Calculated properties

Within PBE+D3(BJ), a sheet of GeSSe (remark: doubtful) is found to have an ionization energy of 5.57 eV.

A freestanding sheet of GeBiSbSe$_4$ (two monolayers stacked with a 180° twist, selenium above bismuth) was studied in rev-vdW-DF2 (remark: doubtful), where its work function equals 4.78 eV.

Within PBE+D3(BJ), a freestanding sheet of indium(III) telluride (bilayer, parallel stacking, Te over Te) is found to have a density of states within about 0.2 eV of the Fermi level of 0.427 states/eV per atom and a binding energy of the two layers of 0.240 J/m².

Within r2SCAN+D3(BJ), HfZrCl8 (P-1) (2 + 2 superlattice) is found to have a volume of 27.1 Å³ per atom.

monoclinic AlGaPSb (Pm) (1/1 SL) was studied in DFT (PBE), where its bulk modulus equals 58 GPa.

Within RPBE, tetragonal NiAgCu$_2$ (I4/mmm) is found to have a density of states within about 0.4 eV of the Fermi level of 0.540 states/eV per atom.

tetragonal ordered Hf$_{0.5}$Zr$_{0.5}$O$_2$ (P$\bar{4}$m2) was studied in PW91, where its calculated band gap equals 4.34 eV.

Within PBE+D3(BJ), a freestanding sheet of CdSc$_2$Se$_4$ (parallel-stacked bilayer, Se on top of Sc) is found to have a calculated smallest direct gap of 1.427 eV.